{"formula": "hydroxylated wurtzite ZnO(0001), with 5.6 bridging OH per nm²", "case": "surface Zn atom (bonded to 4 O; 1.3 Å below the adsorbate-free surface's top heavy atom) beside the adsorbed product of the step O-Sn(OMe)3* + H2O → O-Sn(OH)(OMe)2* + MeOH (earlier: Sn(OMe)4 monomer binds at O-H and loses OMe as MeOH), coverage 0.92 per nm²", "xc": "r2SCAN ΔSCF on r2SCAN+rVV10 geometries", "remark": "its lab check passed, but had no case like this; the slab has an unscreened polarization field; the product may have lower forms", "final-state contribution to the Zn 2p3/2 core-level shift relative to the substrate peak [eV]": 0.17}